Simulation summary

Formula  Case  Method  Remark  Net spin on the atom (in its Voronoi cell) [electrons]
diamond cubic elemental silicon  antimony–zinc complex (Sb_Si–Zn_Si), charge 0, spin 1/2, about Cs symmetry, nucleus: Si with 3 Si at 2.33 to 2.36 Å and 1 Zn at 2.40 Å, with the most spin, mean of 2 alike  PBEsol on HSE06 geometries  probably depends on the cell's size  0.104